| Formula | System | Functional | Remark | Binding energy (positive if bound) relative to interstitial H 6.8 Å into the 4H-SiC (Fermi level at the VBM of 4H-SiC) [eV] | Binding energy (positive if bound) relative to interstitial H 6.8 Å into the 4H-SiC (Fermi level at mid-gap of 4H-SiC) [eV] |
|---|---|---|---|---|---|
| C on Si's site with added H near the interface of nitrided SiO2 on 4H-SiC(11-20) | distance 6.8 Å from interface 1 into 4H-SiC | HSE06 | one site in one model; the passivant doesn't stay bonded at the defect; not checked against measurements | 1.35 | 1.42 |